* TiLaN2 (space group P4/nmm), (001) slab: the study of a molecule's splitting in DFT (r2SCAN, on a path from the gas that only a learned potential relaxed) (remark: on (001)) r2SCAN activation energy for H2O dissociation from the gas phase 0.00 eV
* HfZrTc2 (space group Fm-3m), (110) surface: DFT-r2SCAN (remark: on (110), with the saddle 0.51 eV below the gas) r2SCAN activation energy for H2O dissociation from the gas phase 0.00 eV
* TiHfSb (space group Pnma), (210) slab: DFT-r2SCAN (remark: on (210), with the saddle 0.54 eV below the gas) r2SCAN activation energy for H2O dissociation from the gas phase 0.00 eV
* FeCoSi2 (space group P21), (100) surface: DFT-r2SCAN (remark: on (100), O next to Si, H to Fe) r2SCAN activation energy for H2O dissociation from the gas phase 0.19 eV, DFT-r2SCAN reaction barrier for H2O dissociation from the adsorbed molecular precursor 0.84 eV, transition-state (TS) energy for H2O splitting at the r2SCAN level 0.19 eV
* ZrScC2 (space group R-3m), (10-14) slab: DFT-r2SCAN (remark: on (10−14), with the saddle 0.44 eV below the gas) r2SCAN activation energy for H2O dissociation from the gas phase 0.00 eV
* α-PdTi, (001) slab: DFT-r2SCAN (remark: on (001), with the saddle 0.35 eV below the gas) r2SCAN activation energy for H2O dissociation from the gas phase 0.00 eV
* Ti8C3N2 (space group C2/m), (20-1) surface: DFT-r2SCAN (remark: on the Ti2C side of (20−1), with the saddle 0.34 eV below the gas) r2SCAN activation energy for H2O dissociation from the gas phase 0.00 eV
* Zr4N5 (space group C2/m), (201) surface: DFT-r2SCAN (remark: on (201), with the saddle 0.71 eV below the gas) r2SCAN activation energy for H2O dissociation from the gas phase 0.00 eV
* ZnCu2Y2 (space group Immm), (001) slab: DFT-r2SCAN (remark: on (001), with the saddle 0.65 eV below the gas) r2SCAN activation energy for H2O dissociation from the gas phase 0.00 eV
* GaNi5Fe2 (space group P4/mmm), (001) slab: DFT-r2SCAN (remark: on the Ni side of (001), next to Ni) r2SCAN activation energy for H2O dissociation from the gas phase 0.22 eV, DFT-r2SCAN reaction barrier for H2O dissociation from the adsorbed molecular precursor 0.65 eV, transition-state (TS) energy for H2O splitting at the r2SCAN level 0.22 eV, energy of dissociatively adsorbed H2O with adjacent fragments, using the r²SCAN functional -0.95 eV
* LaRu3B2 (space group P6/mmm), (11-21) surface: DFT-r2SCAN (remark: on (11−21), with the saddle 0.56 eV below the gas) r2SCAN activation energy for H2O dissociation from the gas phase 0.00 eV
* Zr5SiSb2 (space group I4/mcm), (100) surface: DFT-r2SCAN (remark: on (100), with the saddle 0.98 eV below the gas) r2SCAN activation energy for H2O dissociation from the gas phase 0.00 eV
* vanadium metal (space group Pm-3n), (100) slab: DFT-r2SCAN (remark: on (100), with the saddle 0.79 eV below the gas) r2SCAN activation energy for H2O dissociation from the gas phase 0.00 eV
* perovskite GaLuO3 (space group Pnma), (121) slab: DFT-r2SCAN (remark: on (121), with the saddle 1.09 eV below the gas) r2SCAN activation energy for H2O dissociation from the gas phase 0.00 eV
* Nb14S5 (space group Pnma), (100) slab: DFT-r2SCAN (remark: on (100), with the saddle 0.70 eV below the gas) r2SCAN activation energy for H2O dissociation from the gas phase 0.00 eV
* A15 Nb3Sn (space group Pm-3n), (100) surface: DFT-r2SCAN (remark: on (100), with the saddle 0.57 eV below the gas) r2SCAN activation energy for H2O dissociation from the gas phase 0.00 eV